{"formula": "hexagonal Sc6MnSn2", "sg": "P-62m, No. 189", "xc": "DFT (r2SCAN)", "450 nm reflectance [%]": 43, "550 nm reflectance [%]": 45, "633 nm reflectance [%]": 44, "650 nm reflectance [%]": 44}
{"formula": "Hf12TiAl3", "sg": "P4/mmm", "xc": "DFT (r2SCAN)", "imaginary part of the interband dielectric function at 3 eV": 13, "imaginary part of the interband dielectric function at 5 eV": 7.9}
{"formula": "tetragonal YPd2Ga2", "sg": "P4/nmm, No. 129", "xc": "DFT (r2SCAN)", "heat of formation [eV/atom]": -0.8}
{"formula": "monoclinic Y6BiSb3As2", "sg": "C2/m, No. 12", "xc": "hybrid DFT (HSE06)", "theoretical electronic band gap [eV]": 0.0}
{"formula": "triclinic C22H24N2O8", "sg": "P-1, No. 2", "xc": "r2SCAN+rVV10", "mean Bader charge on carbon atoms [e]": 0.39, "mean Bader charge on hydrogen atoms [e]": 0.16, "mean Bader charge on oxygen atoms [e]": -1.25, "mean Bader charge on nitrogen atoms [e]": -1.30}
{"formula": "VPd5Pt6", "sg": "Cmmm", "xc": "DFT (r2SCAN)", "imaginary part of the interband dielectric function at 3 eV": 12, "imaginary part of the interband dielectric function at 5 eV": 4.5}
{"formula": "monoclinic Ca2CuGa2", "sg": "C2/m, No. 12", "xc": "DFT (r2SCAN)", "optical absorption per unit volume of a small spherical particle in water between 400 and 700 nm [μm²/μm³]": 25, "optical absorption per unit volume of a small spherical particle in water between 700 and 1350 nm [μm²/μm³]": 6.4}
{"formula": "hexagonal Hf6AuSb2", "sg": "P-62m, No. 189", "xc": "DFT (r2SCAN)", "average Bader volume of Hf [Å3]": 17.7, "average Bader volume of Au [Å3]": 26.8, "average Bader volume of Sb [Å3]": 29.8}
{"formula": "Ta2FePtSn2", "sg": "I-42d", "xc": "DFT (r2SCAN)", "number of electrons in occupied 5d states per Ta atom": 3.9, "mean energy of the filled tantalum 5d states measured from the valence band edge [eV]": -2.23, "number of electrons in occupied 3d states per Fe atom": 7.0, "mean energy of the filled iron 3d states measured from the valence band edge [eV]": -1.35, "number of electrons in occupied 5d states per Pt atom": 8.8, "mean energy of the filled platinum 5d states measured from the valence band edge [eV]": -4.55}
{"formula": "monoclinic LaY2ZrN4", "sg": "P2/m, No. 10", "xc": "DFT (r2SCAN)", "DOS at the Fermi level [per eV per atom]": 0.16}
{"formula": "orthorhombic Li4SiO4", "sg": "Cmcm, No. 63", "xc": "DFT (r2SCAN)", "electron effective mass [m_0]": 0.64}
{"formula": "C6H6N2O4", "sg": "Pc", "xc": "r2SCAN+rVV10", "number of electrons in occupied 2p states per N atom": 3.6, "mean energy of the filled nitrogen 2p states measured from the valence band edge [eV]": -5.99}
{"formula": "orthorhombic Hf5Bi", "sg": "Cmmm, No. 65", "xc": "DFT (r2SCAN)", "resistivity–mean free path product along the worst axis [×10⁻¹⁶ Ω m²]": 21.3}
{"formula": "Zr3Ta3N", "sg": "Fd-3m", "xc": "DFT (r2SCAN)", "real part ε_1 of the complex permittivity for 633 nm light": -1.7, "imaginary relative permittivity (2nk) at 633 nm": 21}
{"formula": "cubic ZrOSe", "sg": "P213, No. 198", "xc": "DFT (r2SCAN)", "bandgap pressure coefficient α_P [meV/GPa]": -8.0, "theoretical band gap volume deformation potential [eV]": 1.07, "theoretical hydrostatic deformation potential of the lowest direct gap (dE/d ln V) [eV]": 0.23, "bulk modulus [GPa]": 133}
{"formula": "SrAu10Sn", "sg": "Pmmm", "xc": "DFT (r2SCAN)", "heat of formation [eV/atom]": -0.2}